Simulation summary

Formula	Space group	Case	Method	Remark	Result	lab value
CuBe2GaSe4	I-4	-	r²SCAN+rVV10	-	modulus of rigidity 43 GPa; elastic modulus (E) 110 GPa	-
RuCd2Sb	P4_2/mnm	-	r²SCAN	-	calculated density 8.27 g/cc; energy relative to the most stable decomposition products 117 meV/atom; cohesive energy 2.74 eV/atom; total density of states (TDOS) at EF 0.07 per eV per atom	-
MgRh2TiO6	R3	temperature: 300	Boltzmann equation in PET-MAD, on a structure that the potential relaxed and DFT didn't	-	relative weight of the Wigner coherence term in κ_lat at 300 K (BTE with an ML interatomic potential) 1.27 %; MLIP-BTE ratio of four-phonon to total scattering for heat-conducting modes at T = 300 K 2.9 %; MLIP-BTE mean free path Λ50 at 50% thermal conductivity accumulation at 300 K 59.7 nm; lattice contribution to the a-axis thermal conductivity at 300 K (MLFF + BTE) 17.29 W/m-K; κL along b at 300 K (BTE, MLIP) 17.29 W/m-K; lattice thermal conductivity along the c axis at 300 K (BTE, MLIP) 18.56 W/m-K	-
ZnAl4ON4	R3m	-	r²SCAN	-	calculated density 3.82 g/cc; energy relative to the most stable decomposition products 43 meV/atom; cohesive energy 5.40 eV/atom	-
CuHg3GaTe5	C222_1	temperature: 300	Boltzmann equation in r²SCAN+rVV10	-	mean relative phonon linewidth at 300 K (dispersion-corrected r2SCAN) 5.9 %; off-diagonal fraction κOD/κL at 300 K (BTE, r2SCAN) 16.80 %	-
Zr5C4Cl2	P-3m1	-	r²SCAN, from the optical spectrum	-	Drude plasma frequency 2.66 eV	-
Y4MgAg3	Im-3m	-	r²SCAN+rVV10	-	calculated electronic band gap 0.0 eV	-
SrRh2Bi2	P21/m	-	r²SCAN	-	incompressibility 86 GPa	-
MgHf2Os	Fm-3m	-	r²SCAN	-	mean atomic volume 18 Å³ per atom	-
beta-MoSi2	P6222	-	r²SCAN	-	incompressibility 222 GPa	MoSi2 (tetragonal, I4/mmm): bulk modulus 191.8 GPa (sample density 5.991 g/cm3, about 96% dense)
CaPr2ErZn2	P4/mmm	-	r²SCAN	4f moments left out; the magnetic order is undecided	net spin moment 0.0 μB/atom	-
Li3Y13O10N6	R-3m	-	r²SCAN	-	difference in %R between polarizations (λ = 633 nm) 71 points; mean imaginary relative permittivity ε″ due to interband transitions in the 800–2500 nm range 11.2; spectrally averaged (700–1350 nm) volume-normalised absorption of a small nanosphere in water 30.2 μm² per μm³; spectrally averaged (400–700 nm) volume-normalised absorption of a small nanosphere in water 12.8 μm² per μm³	-